DFT results

According to HSE06 ΔSCF on r2SCAN+rVV10 geometries, a C atom (in C2HF3O2; bonded to 2 O and C, and to C of the surface) of reacted CF3COOH (turned into C3H4F3O2 (with CH3 from the slab, on Si)) on amorphous SiO2 bearing 2.1 trimethylsiloxy (OSiMe3) groups and 2.1 OH per nm² (surface coverage 0.69 nm⁻²) (remark: not checked against measurements; one small patch, and a learned potential made the glass; the surface is metastable, as it has a lower form; other products may be lower) has a core-level C 1s binding-energy shift (relative to C bonded to 2 O and C in gaseous CF3COOH) of -3.04 eV.